DFT results

Formula & Space group & Functional & Energy of formation [eV per atom] & lab value \\
\hline
Pb2SbF7 & Cmc2_1 & r2SCAN & -2.54 & - \\
Co2Si & I4/mcm & r2SCAN & -0.15 & Co2Si (Co2Si type, orthorhombic, Pnma): formation enthalpy = -27.6 kcal/mol \\
BaCaZrF8 & C2/c & HSE06 & -4.04 & - \\
YCdGaGe & P-3m1 & r2SCAN & -0.51 & - \\
Th7Ge2S6 & Fm-3m & r2SCAN & -1.78 & - \\
ZnIn2Se4 & I-4 & r²SCAN+rVV10 & -0.73 & - \\
Mn2FeNiAl4 & C2/m & r2SCAN & -0.35 & - \\
La2N3H3 & C2/m & r2SCAN & -0.98 & - \\